USr₂Na₂Se₆ [C2/m] was studied in r2SCAN+rVV10, where its electron DOS effective mass equals 32 m0, its effective DOS N_c (T = 300 K) equals 4.6e+21 cm^-3, its energy separation to the next conduction band equals 0.26 eV, its hole effective mass equals 1.6 m0, its hole DOS mass m_dh equals 3.3 m0 and its VB effective density of states at 300 K equals 1.5e+20 cm^-3. C₂₄H₂₈B₂N₄Ni [P-1] was studied in r2SCAN+rVV10, where its electron DOS effective mass equals 3.9 m0, its effective DOS N_c (T = 300 K) equals 1.9e+20 cm^-3, its energy separation to the next conduction band equals 0.08 eV, its hole DOS mass m_dh equals 24 m0, its VB effective density of states at 300 K equals 2.9e+21 cm^-3 and its E(VB) − E(VB−1) equals 0.70 eV. Within r2SCAN, EuHCl [P4/nmm] is found to have an electron DOS effective mass of 0.43 m0, an effective DOS N_c (T = 300 K) of 7e+18 cm^-3, a CB1–CB2 separation within the CBM spin channel of 1.14 eV, an absolute energy difference between the majority- and minority-spin conduction band edges of 0.46 eV and a spacing between the uppermost valence band and the next one of like spin of 0.00 eV. MoSnF₆ [C2/m] was studied in r2SCAN+U, where its electron DOS effective mass equals 12 m0, its effective DOS N_c (T = 300 K) equals 1e+21 cm^-3, its CB1–CB2 separation within the CBM spin channel equals 2.12 eV, its absolute energy difference between the majority- and minority-spin conduction band edges equals 1.05 eV, its hole effective mass equals 2.9 m0 and its hole DOS mass m_dh equals 2.1 m0.